DFT results

At the ωB97M-V//ωB97X-D3(BJ) level, the gas-phase dissociation Zr(SiCl3)Cl3⁺ (rearranged) → ZrCl3 + SiCl3⁺ (remark: not checked against measurements) shows an energy of dissociation at 0 K of 1.40 eV.
According to ωB97M-V//ωB97X-D3(BJ), the gas-phase dissociation TaCl4(OPh)⁻ → TaCl3(OPh)⁻ + Cl (remark: not checked against measurements; far from the other functionals; spin-contaminated) has an energy of dissociation at 0 K of 4.35 eV.
At the ωB97M-V//ωB97X-D3(BJ) level, the gas-phase dissociation Ni(CO)3(py)⁺ → Ni(CO)2(py) + CO⁺ (py: pyridine) (remark: not checked against measurements; the double hybrid and the other functionals disagree) shows an energy of dissociation at 0 K of 8.73 eV.
At the ωB97M-V//ωB97X-D3(BJ) level, the gas-phase dissociation ZrCl(NMe2)2⁺ → ZrCl(NMe2)⁺ + NMe2 (remark: not checked against measurements) shows an energy of dissociation at 0 K of 4.22 eV.
According to ωB97M-V//ωB97X-D3(BJ), the gas-phase dissociation Se(iPr)Cl⁻ → SeCl + iPr⁻ (remark: not checked against measurements) has an energy of dissociation at 0 K of 4.27 eV.
According to ωB97M-V//ωB97X-D3(BJ), the gas-phase dissociation iPr-fmd⁻ → (CH3)2CHNCNCH(CH3)2⁻ + H (parent molecule: the neutral radical of the N,N'-diisopropylformamidinato ligand) (remark: not checked against measurements) has an energy of dissociation at 0 K of 3.88 eV.
At the ωB97M-V//ωB97X-D3(BJ) level, the gas-phase dissociation NHMe⁻ → CH2=NH + H⁻ (parent molecule: methylaminyl radical) (remark: not checked against measurements) shows an energy of dissociation at 0 K of 0.95 eV.
According to ωB97M-V//ωB97X-D3(BJ), the unimolecular decomposition MoFCl3⁻ → Cl + MoFCl2⁻ in vacuum (remark: not checked against measurements) has an energy of dissociation at 0 K of 3.92 eV.